First-principles data

NiFeS4 (nickel iron sulfide) (#14) / r²SCAN shifted to the HSE06 gap / refractive index extrapolated to infinite wavelength 3.34 / high-frequency dielectric constant 11.2 / refractive index at 589 nm 3.88 / long-wavelength birefringence 0.043 / birefringence Δn at 589 nm 0.134 / photon energy at which the direct absorption coefficient reaches 1 μm⁻¹ 2.20 eV
C15H15NO4S (#2) / r²SCAN+rVV10 shifted to the HSE06 gap / refractive index extrapolated to infinite wavelength 1.75 / high-frequency dielectric constant 3.05 / refractive index at 589 nm 1.79 / long-wavelength birefringence 0.184 / birefringence Δn at 589 nm 0.211 / Abbe's number 22